DFT results

Ba2Ag4CuGe3 in P-4m2, +1.5% (001) biaxial strain by GGA-PBEsol => strain energy per atom 2.711 meV per atom, avg. in-plane stress (+ = tension) 1.325 GPa